First-principles data

Ba2N2H (C2/c), +2% biaxial strain in the (001) plane by DFT (PBEsol) -> near-Fermi-level density of states (DOS, window half-width ≈ 0.2 eV) 0.390 states/eV per atom, E(ε) − E(0) 1.928 meV per atom, average of the two in-plane principal stresses (tension taken as positive) 0.847 GPa
VNbWC3 (I4mm), +1.5% uniaxial strain along [100], other dimensions held by WC -> near-Fermi-level density of states (DOS, window half-width ≈ 0.2 eV) 0.485 states/eV per atom
B32 lithium aluminide by rev-vdW-DF2 -> near-Fermi-level density of states (DOS, window half-width ≈ 0.2 eV) 0.186 states/eV per atom, ⟨vF⟩ 5.404 10⁵ m/s
PbGe3Si (Imm2), -1.5% uniaxial strain along [010] by HSE06 hybrid DFT -> near-Fermi-level density of states (DOS, window half-width ≈ 0.2 eV) 0.028 states/eV per atom, E(ε) − E(0) 1.906 meV per atom, tension-positive uniaxial stress -1.599 GPa
VAu4 (I4/mmm), +3% biaxial strain in the (001) plane by HSE03 -> near-Fermi-level density of states (DOS, window half-width ≈ 0.2 eV) 0.479 states/eV per atom, E(ε) − E(0) 9.926 meV per atom, average of the two in-plane principal stresses (tension taken as positive) 2.991 GPa
NbFe4Pd (F-43m) by DFT (PBEsol) -> near-Fermi-level density of states (DOS, window half-width ≈ 0.2 eV) 1.022 states/eV per atom, spin polarization near EF -23.54 %, polycrystalline shear modulus in the Voigt-Reuss-Hill approximation 116.6 GPa, isotropic Young's modulus in the Voigt–Reuss–Hill (VRH) scheme 297.4 GPa, elastic modulus C11 350.6 GPa, elastic modulus C12 156.1 GPa
SnTe3 (P4/mmm) by DFT-LDA (remark: doubtful) -> near-Fermi-level density of states (DOS, window half-width ≈ 0.2 eV) 0.513 states/eV per atom, ⟨vF⟩ 9.470 10⁵ m/s
MgLaScIn (F-43m) by HSE06 hybrid DFT -> near-Fermi-level density of states (DOS, window half-width ≈ 0.2 eV) 0.559 states/eV per atom, ⟨vF⟩ 3.573 10⁵ m/s, polycrystalline shear modulus in the Voigt-Reuss-Hill approximation 31.01 GPa, isotropic Young's modulus in the Voigt–Reuss–Hill (VRH) scheme 77.92 GPa, elastic modulus C11 70.04 GPa, elastic modulus C12 45.01 GPa
Sc2ZrGaC (P4/mmm) by DFT (PBEsol) -> near-Fermi-level density of states (DOS, window half-width ≈ 0.2 eV) 0.393 states/eV per atom, polycrystalline shear modulus in the Voigt-Reuss-Hill approximation 94.69 GPa, isotropic Young's modulus in the Voigt–Reuss–Hill (VRH) scheme 225.4 GPa, elastic modulus C11 265.8 GPa, elastic modulus C12 40.06 GPa, elastic modulus C13 42.42 GPa
TiPdAl (P6_3/mmc) by r2SCAN+rVV10 -> near-Fermi-level density of states (DOS, window half-width ≈ 0.2 eV) 0.700 states/eV per atom
TiMoSi3C5 (P3m1), +1% biaxial strain in the (0001) plane by r2SCAN meta-GGA -> near-Fermi-level density of states (DOS, window half-width ≈ 0.2 eV) 0.300 states/eV per atom, E(ε) − E(0) 3.173 meV per atom, average of the two in-plane principal stresses (tension taken as positive) 4.443 GPa
Ca2Ir (Fm-3m) by r2SCAN meta-GGA -> near-Fermi-level density of states (DOS, window half-width ≈ 0.2 eV) 0.800 states/eV per atom, ⟨vF⟩ 3.891 10⁵ m/s, polycrystalline shear modulus in the Voigt-Reuss-Hill approximation 21.51 GPa, isotropic Young's modulus in the Voigt–Reuss–Hill (VRH) scheme 56.62 GPa, elastic modulus C11 107.1 GPa, elastic modulus C12 23.49 GPa
TaSi3CGe3 (Pmm2) by DFT (PBEsol) -> near-Fermi-level density of states (DOS, window half-width ≈ 0.2 eV) 0.425 states/eV per atom
LaLi4Ag2 (I4/mmm) by SCAN -> near-Fermi-level density of states (DOS, window half-width ≈ 0.2 eV) 0.562 states/eV per atom
TiIn3 (I4/mmm) by DFT (PBEsol) -> near-Fermi-level density of states (DOS, window half-width ≈ 0.2 eV) 0.516 states/eV per atom, ⟨vF⟩ 4.394 10⁵ m/s, polycrystalline shear modulus in the Voigt-Reuss-Hill approximation 47.38 GPa, isotropic Young's modulus in the Voigt–Reuss–Hill (VRH) scheme 119.7 GPa, elastic modulus C11 136.3 GPa, elastic modulus C12 77.87 GPa
Al5N2P2As (R3m), -3% uniaxial strain along [1-100] by r2SCAN+rVV10 -> near-Fermi-level density of states (DOS, window half-width ≈ 0.2 eV) 0.040 states/eV per atom, E(ε) − E(0) 6.431 meV per atom, tension-positive uniaxial stress -4.191 GPa